Simulation summary

| Formula | Symmetry | Theory | Computed minimum direct energy gap [eV] |
|---|---|---|---|
| Al1 In2 N4 Sc1 | C2/m | SOGGA | 1.792 |